First-principles data

We ran r2SCAN + spin-orbit coupling on electrons in NaVO2F2 [P21] and found that its absolute Seebeck coefficient S(T = 600 K) at doping level N = 1e+18 cm⁻³ is -819 μV/K, its absolute Seebeck coefficient S(T = 600 K) at doping level N = 1e+19 cm⁻³ is -620 μV/K, its absolute Seebeck coefficient S(T = 600 K) at doping level N = 1e+20 cm⁻³ is -422 μV/K and its absolute Seebeck coefficient S(T = 600 K) at doping level N = 1e+21 cm⁻³ is -220 μV/K.

We ran r2SCAN + spin-orbit coupling on CB electrons in half-Heusler VRuSb (remark: The undoped crystal's own electrons and holes change the coefficient by 10 μV/K or more up to 10¹⁹ per cm³ at 600 K and up to 10²⁰ at 900 K, and the second set's often at heavier doping and lower temperature too. Those values hang on the gap, and on giving electrons and holes the same relaxation time. HSE06 gives these bands a gap of 1.05 eV) and found that its peak τ-scaled power factor σS²/τ at 300 K under the constraint abs(S) ≥ 100 μV K⁻¹ is 9.1 ×10¹⁰ W/(m K² s).

When Y2CuAuAl6 [P4mm] is calculated with DFT (r2SCAN), the electron-phonon coupling parameter λep is 0.25, the proportion of the total e-ph coupling strength λ carried by the three lowest-lying branches is 24 %, the SC transition temperature (Tc) is 0.00 K, the superconducting critical temperature Tc (anisotropic calculation) is 0.00 K, the phonon-enhanced Sommerfeld coefficient is 7.1 mJ/(K² mol of formula units) and the density of states at the Fermi level for both spins is 0.24 per eV per atom.

We ran HSE06 + spin-orbit coupling on CB electrons in AgGa₂AsSe₂ [I-4m2] and found that its peak τ-scaled power factor σS²/τ at 900 K under the constraint abs(S) ≥ 100 μV K⁻¹ is 6.2 ×10¹⁰ W/(m K² s).

We ran HSE06 + spin-orbit coupling on CB electrons in ZrIrBi [F-43m] and found that its absolute Seebeck coefficient S(T = 900 K) at doping level N = 1e+18 cm⁻³ is -379 μV/K, its absolute Seebeck coefficient S(T = 900 K) at doping level N = 1e+19 cm⁻³ is -225 μV/K and its absolute Seebeck coefficient S(T = 900 K) at doping level N = 1e+20 cm⁻³ is -99 μV/K.

When Pr₃NbO₇ [Cmcm] is calculated with hybrid DFT (HSE06), the electronic dielectric constant is 4.37, the n is 2.09, the Δn is 0.017, the optical reflectivity at photon energies below Eg is 0.124 and the electronic contribution to the polarizability is 20.4 Å³ per formula unit.

When PrZr₂F₁₁ [Ibam] is calculated with DFT (r2SCAN), the vibrational free energy F_vib at T = 50 K is 50 meV atom⁻¹, the vibrational free energy F_vib at T = 100 K is 48 meV atom⁻¹, the vibrational free energy F_vib at T = 200 K is 35 meV atom⁻¹, the vibrational free energy F_vib at T = 298 K is 13 meV atom⁻¹, the vibrational free energy F_vib at T = 600 K is -93 meV atom⁻¹ and the vibrational free energy F_vib at T = 1000 K is -291 meV atom⁻¹.

We ran DFT (r2SCAN) on K3NaRu2O8 [C2/c] (remark: without LO-TO splitting) and found that its maximum zone-center phonon frequency (no LO-TO splitting) is 877 cm-1.

When Ba₂ScHO₃ [I4mm] is calculated with DFT (r2SCAN), the Ba RMS displacement per axis at 298 K is 0.085 Å, the Sc RMS displacement per axis at 298 K is 0.072 Å, the O RMS displacement per axis at 298 K is 0.100 Å and the H RMS displacement per axis at 298 K is 0.171 Å.

When CoRh2TiO6 [R3] is calculated with r2SCAN+U (remark: without LO-TO splitting), the maximum zone-center phonon frequency (no LO-TO splitting) is 656 cm-1.

We ran r2SCAN + spin-orbit coupling on Th₃P₄ [I-43d] (remark: The undoped crystal's own electrons and holes change the coefficient by 10 μV/K or more up to 10¹⁹ per cm³ at 600 K and up to 10²⁰ at 900 K, and the second set's often at heavier doping and lower temperature too. Those values, of which some even have their sign reversed, hang on the gap, and on giving electrons and holes the same relaxation time. r2SCAN usually makes a gap too narrow. HSE06 gives these bands a gap of 0.55 eV) and found that its intrinsic Seebeck coefficient at 300 K is -170 μV/K, its intrinsic Seebeck coefficient at 600 K is -105 μV/K and its intrinsic Seebeck coefficient at 900 K is -69 μV/K.

We ran r2SCAN+U on ZnMn3F8 [C222] and found that its mean phonon frequency ⟨ω⟩ for Zn atoms is 185 cm-1, its mean phonon frequency ⟨ω⟩ for Mn atoms is 196 cm-1 and its mean phonon frequency ⟨ω⟩ for F atoms is 271 cm-1.

When Nb2Ir2InSb [I-42d] (at 300 K) is calculated with DFT (r2SCAN), the lattice thermal conductivity κL of an individual 100 nm crystallite along the a axis is 8.3 W/mK, the phonon thermal conductivity in the b direction inside one 100 nm grain is 8.3 W/mK and the lattice thermal conductivity κL of an individual 100 nm crystallite along the c axis is 7.6 W/mK.

When NiAs-type MoN is calculated with DFT (r2SCAN), the centre wavenumber of the strongest Raman band is 525 cm-1.

We ran DFT (r2SCAN) on BaTm₂ZnO₅ [Pnma] and found that its root-mean-square displacement of barium atoms along a at 298 K is 0.079 Å, its rms displacement u_rms of Ba along [010] at T = 298 K is 0.076 Å, its square root of the c-axis mean-square displacement (MSD) of Ba at 298 K is 0.087 Å, its root-mean-square displacement of thulium atoms along a at 298 K is 0.059 Å, its rms displacement u_rms of Tm along [010] at T = 298 K is 0.062 Å and its square root of the c-axis mean-square displacement (MSD) of Tm at 298 K is 0.061 Å.

When Co(SO₄)₂ [C2/m] is calculated with r2SCAN+U+rVV10, the phonon cutoff frequency is 1344 cm-1, the highest LO phonon frequency at Γ is 1344 cm-1, the mean phonon frequency is 517 cm-1, the Debye temperature from the first moment of the phonon density of states is 991 K, the largest frequency gap in the phonon band structure is 215 cm-1 and the phonon zero-point energy EZP is 96.1 meV atom⁻¹.